Computed values

thermal-mode ALD Ru on Ru(0001) (precursor: Ru(CH$_{2}$CHCHCH$_{2}$)(CO)$_{3}$, co-reactant: O$_{3}$), doses: 10 Pa for 2 s then 100 Pa for 10 s, with 5 s purges; a mean-field microkinetic model on rev-vdW-DF2 (worse than guessing on published processes) (remark: this model missed its lab check; the precursor already loosens a ligand as it lands; the model has no sink for the precursor's carbon, so any that stays limits growth; rests on which adsorbates are assumed to crowd each other; the precursor may go on decomposing, so the real window may end far lower; the film may be impure); T$_{low}$ of the atomic layer deposition window, scanned from 50 to 400 °C 125 °C
thermal ALD of Ir on Ir(111) from Ir(MeCp)(chd), then H2, doses: 10 Pa for 2 s then 100 Pa for 10 s, with 5 s purges, chd: 1,3-cyclohexadiene; a mean-field microkinetic model on r²SCAN+rVV10//rev-vdW-DF2 (worse than guessing on published processes) (remark: this model missed its lab check; the model has no sink for the precursor's carbon, so any that stays limits growth); T$_{low}$ of the atomic layer deposition window, scanned from 50 to 400 °C 325 °C
thermal ALD of Rh on Rh(111) from RhCp(CO)2, then O3, then H2, doses: 10 Pa for 2 s then 100 Pa for 10 s then 100 Pa for 10 s, with 5 s purges; a mean-field microkinetic model on rev-vdW-DF2 (worse than guessing on published processes) (remark: this model missed its lab check; the model has no sink for the precursor's carbon, so any that stays limits growth; the precursor may go on decomposing, so the real window may end far lower; the film may be impure); T$_{low}$ of the atomic layer deposition window, scanned from 50 to 400 °C 75 °C
thermal-mode ALD Mo on Mo(110) (precursor: MoF$_{6}$, co-reactant: B$_{2}$H$_{6}$), doses: 10 Pa for 2 s then 100 Pa for 10 s, with 5 s purges; a mean-field microkinetic model on r²SCAN+rVV10//rev-vdW-DF2 (worse than guessing on published processes) (remark: this model missed its lab check; the window has gaps; near this end, the outcome rests on a by-product's vapour pressure, which is very unsure); T$_{low}$ of the atomic layer deposition window, scanned from 50 to 400 °C 75 °C